First-principles data

## Ba4Cu (Cmce)
vdW-DF3-opt2 results
density: 4.03 g/cm³
energy above competing phases: 42 meV/atom
states at Fermi level: 1.31 per eV per atom

## CoZn3 intermetallic (No. 194)
r2SCAN results
mean surface energy of the equilibrium shape: 1.16 J/m²
share of the equilibrium shape on its main form of face: 45 %
flatness of the equilibrium shape: 1
elongation of the equilibrium shape: 1.054
sphericity of the equilibrium shape: 0.93
formation energy of a 5 nm particle: 0.111 eV per atom

## Cu3SnP7 (copper tin phosphide) (No. 11)
HSE06 with spin-orbit coupling where it matters, averaged at 300 K, over all directions results
mean hole mass in HSE06: 0.57 mₑ

## Pt2In3 intermetallic (No. 164), (01-11) surface plane
r2SCAN+rVV10 results
work function: 4.28 eV

## Ra12CaAu7 (R-3), (4-1-32) surface
r2SCAN results
work function: 2.36 eV

## MgRhSn4 intermetallic (No. 140), (103) surface plane
RPBE results
surface energy: 0.36 J/m²

## SrNiSn2 (Cmcm)
r2SCAN results
volume: 24.4 Å³ per atom

## sudovikovite (PtSe2), neutral Se vacancy (V_Se)
r2SCAN+rVV10 results
change of the net moment by a vacancy: 0.00 μB

## Sc10S13F (No. 6), spin-paired calculation
r2SCAN results
density: 3.23 g/cm³
cohesive energy: 5.53 eV/atom
states at Fermi level: 0.322 per eV per atom

## MgTa2N4 (Cmcm)
a fit to the RPA's screening (on r2SCAN's bands) results
inverse range of the screening: 1.42 Å⁻¹

## LaZn11 intermetallic (No. 141), (210) surface plane
r2SCAN results
work function: 4.06 eV

## GeVTe6 (No. 12)
r2SCAN results
calculated band gap: 0.37 eV

## Sc2RuRh intermetallic (No. 225), (331) surface plane
r2SCAN+rVV10 results
surface energy: 2.44 J/m²

## BiSc3Te2 (Immm)
r2SCAN+rVV10 results
density: 6.45 g/cm³
energy above competing phases: 49 meV/atom
cohesive energy: 4.52 eV/atom
states at Fermi level: 0.62 per eV per atom

## Rb2Ag2ZrSe4 (rubidium silver zirconium selenide) (No. 21)
r2SCAN+rVV10 results
magnetic moment: 0.00 μB per atom

## (001)-oriented K2UOS3 surface (No. 62)
r2SCAN results
surface energy: 0.30 J/m²

## Hg8Cd7WTe8S8 (No. 1)
HSE06 results
calculated least direct gap: 0.73 eV

## NH4SnI3 (No. 62)
r2SCAN+rVV10 results
formation energy: -0.51 eV per atom

## MgNi2 intermetallic (No. 227)
r2SCAN+rVV10 results
density: 6.20 g/cm³
energy above competing phases: 5 meV/atom
cohesive energy: 4.02 eV/atom
states at Fermi level: 0.81 per eV per atom

## DyHf4O2N4 (No. 63)
r2SCAN results
volume: 12.2 Å³ per atom

## LiCuMnCl4 (Imma)
r2SCAN+U+rVV10 results
largest atomic moment: 4.46 μB
magnetisation: 0.00 T
lead of parallel spins over the best other order: -2 meV per magnetic atom

## MnCo4Ge6 (manganese cobalt germanide) (No. 121)
r2SCAN results
shear modulus: 73 GPa
Young's modulus: 188 GPa

## PbCd15Se16 (lead cadmium selenide) (No. 229)
r2SCAN, harmonic results
lowest optical phonon at Γ (negative if imaginary) by r2SCAN: -18 cm⁻¹
highest phonon at Γ without the LO shift by r2SCAN: 168 cm⁻¹
lowest phonon among the waves that double the cell (negative if imaginary) by r2SCAN: -38 cm⁻¹
most imaginary phonon (negative, or 0 if there is none) by r2SCAN: -38 cm⁻¹
top of the phonon spectrum by r2SCAN: 172 cm⁻¹

## LiCaBi intermetallic (No. 62)
r2SCAN results
volume: 26.0 Å³ per atom